Calculated properties

According to DFT (r2SCAN), Al3Cu2NiYZr2 (Amm2) has a calculated band gap of 0.00 eV.

According to hybrid DFT (HSE06), CaPbMn2F8 (Cmmm) has a calculated band gap of 5.23 eV.

At the hybrid DFT (HSE06) level, AlBr6LiRb2 (P-3m1) shows a calculated band gap of 4.34 eV.

At the hybrid DFT (HSE06) level, Ba2CaAl2As4 (C2/m) shows a calculated band gap of 0.84 eV.

According to DFT (r2SCAN), BaCa2ZnF8 (P-1) has a calculated band gap of 5.78 eV.

At the DFT (r2SCAN) level, Ca3Pd5Zn6 (Pmmn) shows a calculated band gap of 0.00 eV.

At the hybrid DFT (HSE06) level, Br8Cs2Hg3 (C2/m) shows a calculated band gap of 3.62 eV.

At the r2SCAN+rVV10 level, Cl5HgPt (C2/c) shows a calculated band gap of 0.00 eV.